Computed values

r²SCAN+rVV10 gives the reaction O-H* + MoCl5 → O-MoCl4* + HCl at a full inhibitor layer of bis(dimethylamino)dimethylsilane (bound by SiMe2(NMe2)2 + H* → SiC4H12N* + C2H7N; 1.4 per nm²), less one molecule per cell, on Cu2O(100) with 5.6 bridging OH per nm² (a model of copper's native oxide) (1.43 nm² cell) an interatomic distance between the reacting hydrogen and chlorine atoms at the transition state of 1.52 Å, an interatomic distance between the reacting molybdenum and oxygen atoms at the transition state of 1.97 Å, an interatomic distance between the reacting oxygen and hydrogen atoms at the transition state of 1.24 Å and an interatomic distance between the reacting molybdenum and chlorine atoms at the transition state of 3.66 Å.
r²SCAN+rVV10 predicts that AlMeCl2 adsorbed on bare monoclinic ZrO2(-111) (adsorbed as the whole molecule, 0.75 per square nanometre) has a net charge of the adsorbed species by Bader partitioning of 0.09 e and a vacuum level shift ΔE_vac due to adsorption of 0.40 eV.
r²SCAN ΔSCF on HSE06 geometries gives an N atom (bonded to 1 Si at 1.88 Å, 1 Al at 1.89 Å and 2 Ga at 1.98 to 2.04 Å; 5.2 Å from the defect's centre; 0.7 Å into the Al0.25Ga0.75N from the interface at the N face (000-1) of Al0.25Ga0.75N) at an N vacancy (charge -1; 1.8 Å into the amorphous Si3N4 from the interface at the N face (000-1) of Al0.25Ga0.75N) in a stack of Si3N4 on the polar planes of Al0.25Ga0.75N (remark: atoms' shifts narrowly missed their lab check; one small model of the interface) a N 1s core-level shift relative to the mean binding energy inside defect-free Al0.25Ga0.75N of 0.50 eV.
PBE0-D3(BJ)//ωB97X-D3(BJ) predicts that the gas-phase dissociation YCl3(PH3) → YCl3 + PH3 (remark: not checked against measurements) has a BDE(0 K) of 0.87 eV.
ωB97M-V/C-PCM//B3LYP-D4 predicts that Ge-H bond oxidation by H2O2 in water (SiGe cluster model Ge(SiH3)(OH)2-H) (oxidation in a single elementary step, 1 molar etchant, 3 more waters included explicitly) (remark: this method missed its lab check; the change with temperature is unreliable; B3LYP-D4 and ωB97M-V disagree, so the saddle may be misplaced; probably too high, as this functional overestimates saddles with a long O-O bond; ωB97M-V's barriers for Ge and SiGe are far above those from measured etch rates) has a lg(k/s⁻¹) per bond from Eyring theory at 80 °C and c(etchant) = 1 mol/L of -12.2.
rev-vdW-DF2 gives H* + MoF5* → HF* + MoF4* on Si-terminated Mo3Si(110) (remark: a lower path, on which other bonds change too, may exist) a d(Mo–F) at the transition state for the bond being cleaved of 2.19 Å, a TS F···H distance (bond formation) of 1.19 Å, a rigid-slab imaginary frequency at the first-order saddle point, given as a positive number of 930 1/cm, a q_ads(TS), net Bader charge of -2.00 e and an E_ZPE(TS) − E_ZPE(IS) of -0.12 eV.
r²SCAN+rVV10//rev-vdW-DF2 predicts that SiCl3N(CH3)2 on CsCl-structured RuSi(110), mixed Ru/Si termination (remark: the same calculation in rev-vdW-DF2 missed its lab check) has an adsorption energy E_ads (negative = bound) of -0.90 eV and a formation energy with respect to gaseous CH4, NH3, SiH4, HCl and H2 of -1.91 eV.
ωB97M-V//ωB97X-D3(BJ) gives gaseous HfMeF2 (name: difluoro(methyl)hafnium) an E(cation, optimized) − E(cation, neutral geometry) of -0.41 eV and a ΔE_relax (anion, neutral geometry → anion geometry) of -0.02 eV.
ωB97M-V//ωB97X-D3(BJ) predicts that gaseous Sb(iPr)Cl2 (name: dichloro(isopropyl)antimony) has a Sb 5p character of the orbital vacated on vertical ionization of 36 %, a C 2p character of the orbital vacated on vertical ionization of 27 %, a Cl 3p character of the orbital vacated on vertical ionization of 19 %, a Sb 5s character of the orbital vacated on vertical ionization of 9 %, a H 1s character of the orbital vacated on vertical ionization of 6 % and a hole-orbital RMS radius (vertical ionisation) of 2.1 Å.
rev-vdW-DF2 predicts that the decomposition of surface-bound MoO2Br2 to surface-bound MoOBr2 and O on Mo(110) already carrying 10.7 O adatoms per nm² (surface cell area 1.12 nm²) (remark: the layer has a lower arrangement that the search missed; the saddle has no imaginary mode on a rigid slab; the layer rearranges into a higher form than its reference, and a lower one may exist; an earlier saddle may be higher) has a d(Mo–O) at the transition state for the bond being cleaved of 2.94 Å, a q_ads(TS), net Bader charge of -1.79 e and an E_ZPE(TS) − E_ZPE(IS) of -0.02 eV.
HSE06 ΔSCF gives a Si atom (bonded to 4 O at 1.61 to 1.63 Å; 5.1 Å into the amorphous SiO2 from the interface at the N face (000-1) of GaN) in a stack of SiO2 on the polar planes of GaN (remark: atoms' shifts narrowly missed their lab check; one small model of the interface; the frozen core made Si's shifts 12% too large in test molecules) a Si 2p binding energy shift relative to the average inside the amorphous SiO2 of -0.15 eV.
r2SCAN gives a Ga atom (neighbours O at 1.83, 1.83 and 1.86 Å; nearest metal In at 2.78 Å; 1.79 Å from the defect) with the most spin in its sphere at an O vacancy (charge +1; the missing O was bonded to 1 In, 1 Ga and 2 Zn; nearest metals Ga at 1.8 Å, In at 2.0 Å, Zn at 2.6 Å, Zn at 2.8 Å and Zn at 2.9 Å) in amorphous In-Ga-Zn oxide (In:Ga:Zn = 3:1:2) (remark: a learned potential made the glass; the structure isn't a minimum in HSE06; this form is never the stable one in HSE06) a s contribution to the local spin moment in the PAW sphere of 0.068 electrons, a p spin population ρ_p inside the atom's PAW sphere of 0.093 electrons and a d contribution to the atomic spin moment inside the PAW sphere of 0.012 electrons.
r²SCAN+rVV10 predicts that Ti-doped m-ZrO2 (P21/c), 12.5 cat% Ti (polar-phase (001) in-plane lattice, ε_∥ = 0%, this phase in its lowest-energy epitaxial orientation, single quasirandom Zr28Ti4O64 supercell) has a volume/cation of 34.14 Å³ and a half the trace of the in-plane stress tensor (tensile positive) of 0.4 GPa.
DD-RSH-CAM gives Ti on Ga's site in alpha-Ga2O3 (R-3c) a d_NN(Ti–O) at q = +1 of 1.87 Å, a Ti off-site displacement, q = +1 of 0.01 Å, a d_NN(Ti–O) at q = 0 of 1.94 Å and a Ti off-site displacement, q = 0 of 0.04 Å.
r²SCAN+rVV10 gives a surface Hf atom (bonded to 6 O, and to N of the adsorbate; 1.3 Å below the adsorbate-free surface's top heavy atom; one of 2 alike) beside the adsorbed product of the step SiMe3(NMe2) → SiMe3* + NMe2* on bare monoclinic HfO2(-111) (coverage 0.76 per nm²) (remark: the product may have lower forms) a Hf-O bond length (min) of 2.07 Å, a longest Hf–O bond length of 2.25 Å and a substrate–adsorbate bond distance d(Hf–N) of 2.25 Å.
r²SCAN+rVV10 gives a 2-atom Cu cluster on the bare MgO(100) surface (lowest-energy flat-lying configuration) a min. d(Cu–Cu), intracluster of 2.23 Å, a nearest-neighbor distance to a surface O atom of 2.03 Å, a Bader net charge on the supported cluster (positive = electron-deficient) of -0.21 e, a m_s of the cluster (Hirshfeld, net) of 0.0 μ_B and an adhesion energy relative to the free cluster frozen in its supported geometry (positive = bound) of 1.66 eV.
r²SCAN+rVV10 predicts that wurtzite AlN with 8.33% Ca and 8.33% Hf on the cation sublattice ((0001)-oriented film at 0% biaxial strain, single Al40Ca4Hf4N48 special quasirandom structure) (remark: this method missed its lab check) has an electronic dielectric constant in the basal plane of 4.60 and a high-frequency relative permittivity ε_∞ along c of 4.83.
scalar-relativistic CCSD(T) predicts that the Zr + Nb system (two neutral atoms in free space) (state: lowest found, energy reference: free atoms) (remark: not checked against measurements; less sure, as one determinant describes the pair poorly) has an interatomic potential at 2 Å of -3.255 eV.
PBEsol ΔSCF on r²SCAN+rVV10 geometries predicts that an F atom (bonded to Ir of the surface; one of 3 alike) of reacted ClF3 (split into Cl (on Ir) and 3 × F (on Ir)) on bare Ir(111) surface (adsorption density 0.98 nm⁻²) (remark: not checked against measurements; other products may be lower) has a F 1s XPS chemical shift (work function of the adsorbate-free surface added) from the average of the chemically distinct F atoms bonded to Cl in gas-phase ClF3 of -5.54 eV.
PBE0-D3(BJ)/SMD//B3LYP-D4 with 12 explicit outer waters predicts that the aqueous half-reaction [CrO2F4]²⁻ + 3 H⁺ + 3 e⁻ ⇌ [CrF4(OH)(H2O)]²⁻ (remark: the method's mean absolute error on like measurements is 0.19 V) has a standard reduction potential E° versus the standard hydrogen electrode of 1.90 V.
r²SCAN molecular dynamics predicts that one impact of a neutral 50 eV Ar atom on bare W(110) (incident along the normal, aimed at a point 0.1 Å from the highest W atom, on a line that passes 0.10 Å from W at the top and 1.48 Å from W 2.1 Å below the top, slab at 0 K, depths below the host's highest atom, negative above it) (remark: one trajectory, not a mean) has a ΔE_pot at 27.1 fs of 8.79 eV, a ΔE_pot at 33.6 fs of 3.77 eV, a ΔE_pot at 39.7 fs of 7.56 eV, a ΔE_pot at 45.8 fs of 11.70 eV, a ΔE_pot at 51.8 fs of 13.09 eV and a ΔE_pot at 97.6 fs of 16.65 eV.
r2SCAN predicts that boron-doped wurtzite GaN (8.33% of cation sites) (stress-free, Ga44B4N48 SQS supercell, one configuration, monodomain) (remark: not checked against measurements) has an elastic constant C11 of 381 GPa, an elastic constant C12 of 136 GPa, an elastic constant C13 of 100 GPa, an elastic constant C33 of 410 GPa and an elastic constant C44 of 105 GPa.
r²SCAN+rVV10 predicts that the reaction Al-O + H2O → Al-OH + H-O of one molecule with one Al-O bond in Al2O3 in the amorphous state (in the product state for one representative 1.78 Å Al–O bond, attacked Al initially coordinated by 5 O, leaving O by 3 Al at 129° and 136° to that bond) (remark: a learned potential made the glass; other bonds change too; the attacked bond doesn't fully break) has a net Bader charge of the aluminum atom under attack of 2.51 e, an atoms-in-molecules (AIM) net charge of the leaving oxygen of -1.57 e, an atoms-in-molecules (AIM) net charge of the molecule's oxygen of -1.51 e and an atoms-in-molecules (AIM) net charge of the transferred hydrogen of 0.66 e.
binary-encounter-Bethe (BEB) theory on Hartree-Fock orbitals with an ωB97M-V threshold predicts that gaseous ZrCl4(CO) (name: carbonyltetrachlorozirconium) (remark: not checked against measurements; Hartree-Fock's electronic state may differ from DFT's) has a total electron-impact ionization cross section at 100 eV of 17.3 Å², a total electron-impact ionization cross section at 200 eV of 13.8 Å², a total electron-impact ionization cross section at 500 eV of 8.09 Å² and a total electron-impact ionization cross section at 1000 eV of 4.90 Å².
harmonic transition-state theory on rev-vdW-DF2 predicts that TiBr4(ads) + AlH3(ads) → AlH3Br(ads) + TiBr3(ads) on Al-terminated γ-TiAl(110) (remark: this method missed its lab check on barriers; a bond is so stretched that an adsorbate may be little more than its pieces; a lower path, on which other bonds change too, may exist) has a base-10 logarithm of the per-site reverse rate constant in s⁻¹ at 300 °C and unit coverages of 1.3.
ωB97M(2)//PBE0-D3(BJ) gives the gas-phase reaction Ge2H6 + HF → GeH3F + GeH4 (remark: not checked against measurements) a reaction enthalpy ΔH_r at T = 298 K of -24.6 kJ mol⁻¹.
PBE0-D3(BJ)/SMD//B3LYP-D4 gives the aqueous cleavage of the Ge-O bond of GeCl3-OGeH3 (a cluster model of GeO2) by acid hydrolysis with H3O⁺ (3 further explicit waters, etchant at 1 mol/L, associative path) (remark: this method missed its lab check) a Δ‡G at 25 °C (greatest increase from the reactants or any preceding local minimum) of 68.8 kJ mol⁻¹ and a lg(k/s⁻¹) per bond from Eyring theory at 25 °C and c(etchant) = 1 mol/L of 0.7.
rev-vdW-DF2 predicts that the reaction CH2CCHC(CH2)O* → CH2CCHCCH2* + O* on Si-terminated PtSi(011) (axes b < a < c) has a d(C–O) at the transition state for the bond being cleaved of 2.10 Å, a rigid-slab imaginary frequency at the first-order saddle point, given as a positive number of 315 1/cm, a q_ads(TS), net Bader charge of -2.23 e and an E_ZPE(TS) − E_ZPE(IS) of -0.12 eV.
LAK on r²SCAN geometries predicts that an O atom (neighbours Zn at 2.00 Å (which has 4 O), Zn at 2.00 Å (4 O), Zn at 2.05 Å (4 O), In at 2.13 Å (3 O); 4.17 Å from the defect) at an O vacancy holding one H (charge 0; as H on metal; the missing O was bonded to 3 Zn; nearest metals Zn at 1.6 Å, Zn at 1.7 Å, Zn at 2.8 Å, Zn at 3.1 Å and In at 3.2 Å) in amorphous In-Zn oxide (In:Zn = 1:2) (remark: not checked against measurements; a learned potential made the glass; this form is never the stable one in HSE06) has an isotropic component of the ¹⁷O hyperfine tensor of -36.7 MHz, a ¹⁷O hyperfine coupling A_xx (smallest-magnitude principal value) of -24.2 MHz, a ¹⁷O hyperfine principal value (intermediate in magnitude) of -24.7 MHz and a ¹⁷O hyperfine principal value (largest in magnitude) of -61.1 MHz.
scalar-relativistic r²SCAN predicts that the Mg + Pd system (two neutral atoms in free space) (lowest-energy electronic solution found) has a HOMO energy at 0.5 Å of -5.26 eV, a HOMO energy at 0.6 Å of -5.69 eV, a HOMO energy at 0.7 Å of -5.56 eV, a HOMO energy at 0.8 Å of -4.61 eV, a HOMO energy at 0.9 Å of -4.08 eV and a HOMO energy at 1 Å of -3.43 eV.
r²SCAN with HSE06 band edges predicts that a molybdenum-for-aluminum substitution in YAG (yttrium aluminum garnet) (Ia-3d) (16a site, CN = 6 (O), d_avg = 1.92 Å) (remark: a further charge may be stable) has a max. stable charge state q of 3 e and a lowest stable net charge of 0.00 e.
transition-state theory with Eckart tunneling on PBE0-D3(BJ)//ωB97X-D3(BJ) predicts that the gas-phase ligand exchange HfCl4 + SiH2Cl2 → HfHCl3 + SiHCl3 (remark: not checked against measurements; a lower saddle may exist) has a log10 of the high-pressure-limit rate constant (cm³ molecule⁻¹ s⁻¹) at 100 °C of -31.0, a log10 of the high-pressure-limit rate constant (cm³ molecule⁻¹ s⁻¹) at 200 °C of -27.6, a log10 of the high-pressure-limit rate constant (cm³ molecule⁻¹ s⁻¹) at 300 °C of -25.4 and a log10 of the high-pressure-limit rate constant (cm³ molecule⁻¹ s⁻¹) at 400 °C of -23.8.